{"compound": "TiBr2", "space_group": "P-3m1", "method": "DFT-HSE06", "high-frequency dielectric constant": 3.79, "RI": 1.95, "optical anisotropy Δn": 0.221, "reflectance in the transparent region below the gap": 0.103, "electronic polarizability αe [Å³ per formula unit]": 9.38}
{"compound": "GdNbO4 (gadolinium orthoniobate)", "space_group": "I41/a, No. 88", "method": "r²SCAN and HSE06", "high-frequency dielectric constant": 4.21, "ε_ionic": 13.7, "RI": 2.05, "optical anisotropy Δn": 0.057, "reflectance in the transparent region below the gap": 0.119, "electronic polarizability αe [Å³ per formula unit]": 9.47}
{"compound": "CaGa2GeO6", "space_group": "C2/c", "method": "DFT-r2SCAN", "remark": "has imaginary modes", "high-frequency dielectric constant": 3.20, "RI": 1.79, "optical anisotropy Δn": 0.033, "reflectance in the transparent region below the gap": 0.080, "electronic polarizability αe [Å³ per formula unit]": 13.1, "maximum polar LO phonon wavenumber [1/cm]": 871}
{"compound": "BaLaAuSeS2", "space_group": "Cmcm", "method": "DFT-HSE06", "high-frequency dielectric constant": 6.15, "RI": 2.48, "optical anisotropy Δn": 0.194, "reflectance in the transparent region below the gap": 0.181, "electronic polarizability αe [Å³ per formula unit]": 24.3}
{"compound": "K2MnNb6Cl18", "space_group": "R-3, No. 148", "method": "DFT-HSE06", "high-frequency dielectric constant": 4.41, "RI": 2.10, "optical anisotropy Δn": 0.007, "reflectance in the transparent region below the gap": 0.126, "electronic polarizability αe [Å³ per formula unit]": 79.2}
{"compound": "HfZrON2", "space_group": "I4mm", "method": "DFT-r2SCAN", "high-frequency dielectric constant": 5.12, "ε_ionic": 8.00, "RI": 2.26, "optical anisotropy Δn": 0.378, "reflectance in the transparent region below the gap": 0.150, "electronic polarizability αe [Å³ per formula unit]": 12.1}
{"compound": "SrGa2Te4", "space_group": "Cccm", "method": "DFT-HSE06", "high-frequency dielectric constant": 7.79, "RI": 2.79, "optical anisotropy Δn": 0.430, "reflectance in the transparent region below the gap": 0.223, "electronic polarizability αe [Å³ per formula unit]": 38.0}
{"compound": "rhombohedral chromic chloride", "method": "DFT-HSE06", "high-frequency dielectric constant": 3.72, "RI": 1.93, "optical anisotropy Δn": 0.232, "reflectance in the transparent region below the gap": 0.101, "electronic polarizability αe [Å³ per formula unit]": 10.1, "measured": "CrCl3 (C2/m): refractive index 2 (at 589 nm, only one index listed)"}
{"compound": "V2S3", "space_group": "P-1", "method": "DFT-HSE06", "high-frequency dielectric constant": 11.8, "RI": 3.44, "optical anisotropy Δn": 0.465, "reflectance in the transparent region below the gap": 0.302, "electronic polarizability αe [Å³ per formula unit]": 16.1}
{"compound": "KFeCl3", "space_group": "Pnma", "method": "r²SCAN+U and HSE06", "high-frequency dielectric constant": 2.93, "ε_ionic": 3.86, "RI": 1.71, "optical anisotropy Δn": 0.043, "reflectance in the transparent region below the gap": 0.069, "electronic polarizability αe [Å³ per formula unit]": 11.2}
{"compound": "MgAl2TeSe3", "space_group": "P1, No. 1", "method": "r²SCAN and r²SCAN+rVV10", "high-frequency dielectric constant": 5.34, "ε_ionic": 2.44, "RI": 2.31, "optical anisotropy Δn": 0.041, "reflectance in the transparent region below the gap": 0.157, "electronic polarizability αe [Å³ per formula unit]": 26.6}
{"compound": "BaYFe2O5", "space_group": "P4/mmm, No. 123", "method": "r²SCAN+U and PBEsol+U", "remark": "has imaginary modes", "high-frequency dielectric constant": 11.8, "RI": 3.43, "optical anisotropy Δn": 1.896, "reflectance in the transparent region below the gap": 0.301, "electronic polarizability αe [Å³ per formula unit]": 21.5, "maximum polar LO phonon wavenumber [1/cm]": 629}